DFT results

PBEsol+D3(BJ) run on Al4TeSeS2 (R3m) (remark: doubtful: it includes the strain energy of another functional's geometry) finished: E_f = -0.6 eV/atom
BLYP run on Ag2CdGeSeSTe2 (Cm) (remark: doubtful: it includes the strain energy of another functional's geometry) finished: E_f = -0.2 eV/atom
GGA-PBEsol run on V6IrGe (vanadium iridium germanide) (Pm-3) finished: E_f = -0.4 eV/atom
SCAN+rVV10 run on Sc2InAl2N5 (C2/m) finished: E_f = -1.4 eV/atom
PBEsol+D3(BJ) run on Ba2Au3Ge (Pmm2) (remark: doubtful: it relaxed to a cell whose proportions differ from the given one's by over 8%) finished: E_f = -0.6 eV/atom
r²SCAN run on HfCl4 (hafnium(IV) chloride) (I41/amd) finished: E_f = -2.0 eV/atom; vs measured: HfCl4 (P2/c): formation enthalpy -991.6 kJ/mol, or -2.055 eV/atom
LDA run on Hg5SSeTe3 (R3m) (remark: doubtful: it includes the strain energy of another functional's geometry) finished: E_f = -0.1 eV/atom
r2SCAN+SOC run on LaInSiSn (Pmmm) finished: E_f = -0.4 eV/atom
PET-OMat-S (machine-learned potential) run on V-Re compound V7Re (I4/mmm) finished: E_f = -0.1 eV/atom
HSE run on AgIr7 (P4/mmm) finished: E_f = 0.1 eV/atom
AM05 run on La2Al2Se3S (Pm) finished: E_f = -1.3 eV/atom
GGA-PBEsol run on Cs2CaTe2 (cesium calcium telluride) (Ibam) finished: E_f = -1.3 eV/atom
r²SCAN run on Sn3Si4C3 (Cm) finished: E_f = 0.4 eV/atom
MACE-MPA-0 (machine-learned potential) run on BeZn4S2Se3 (R3m) finished: E_f = -0.7 eV/atom
LDA run on BaAu2SiSe2Te2 (C2) (remark: doubtful: it relaxed to a cell whose proportions differ from the given one's by over 8%) finished: E_f = -0.6 eV/atom
TPSS run on In3Ga2AlAs6 (indium gallium aluminum arsenide) (P-4m2) (remark: doubtful: it includes the strain energy of another functional's geometry) finished: E_f = -0.3 eV/atom
r2SCAN+D3(BJ) run on NaRa2O6Cl (Fm-3m) finished: E_f = -1.4 eV/atom
LDA run on KRhTe2 (potassium rhodium telluride) (P-3m1) (remark: doubtful: it includes the strain energy of another functional's geometry) finished: E_f = -0.6 eV/atom
AM05 run on RbLi2BiBr3Cl3 (P1) finished: E_f = -1.6 eV/atom
GGA-PBEsol run on Sn2ZnO3 (tin zinc oxide) (P21/m) finished: E_f = -1.2 eV/atom
WC run on In2Ga4PBi5 (P3m1) finished: E_f = 0.1 eV/atom
r2SCAN+D4 run on AgAuBi2O4 (silver gold bismuth oxide) (C2/m) finished: E_f = -0.8 eV/atom
PET-OMAD-S (machine-learned potential) run on AgAlSTe (I212121) finished: E_f = -0.5 eV/atom
HSE run on Mg5CdS3Se3 (Pmm2) finished: E_f = -1.3 eV/atom
r²SCAN run on RbLiBr2 (rubidium lithium bromide) (Immm) finished: E_f = -2.0 eV/atom
WC run on CdIn2SiO6 (R3) finished: E_f = -1.8 eV/atom
vdW-DF-cx run on In2GaAl2P5 (indium gallium aluminum phosphide) (I-4m2) (remark: doubtful: it includes the strain energy of another functional's geometry) finished: E_f = -0.4 eV/atom
r²SCAN run on NaIn2BiI6 (sodium indium bismuth iodide) (R3) finished: E_f = -0.8 eV/atom
r²SCAN run on Hg3Zn2S5 (mercury zinc sulfide) (R3m) finished: E_f = -0.5 eV/atom
GGA-PBEsol run on Ge3Sn (R-3m) finished: E_f = 0.0 eV/atom
r2SCAN+SOC run on Sc-Mg-La compound ScMgLa2 (Pmm2) finished: E_f = 0.0 eV/atom
r²SCAN run on Rb2Na2HfTe4 (rubidium sodium hafnium telluride) (C222) finished: E_f = -1.1 eV/atom